Simulation summary

| compound | symmetry | theory | single-crystal elastic constant C16 [GPa] |
|---|---|---|---|
| Ta3Ge | I-4 | r2SCAN | 13.0 |